Simulation summary

With PBEsol on r2SCAN+rVV10 geometries, we obtain for a free-standing (010) slab of polar orthorhombic (Pca21) HfO2 with 6 cation layers (polar axis along c, each face with 1 × (2 N substituted for 3 O) per 26 Å² surface cell) (remark: not checked against measurements; the bare film is only metastable) an energy change from the bare film (per 3 O replaced by 2 N, taking up NH3 and giving off H2O, negative if favorable) of 4.612 eV.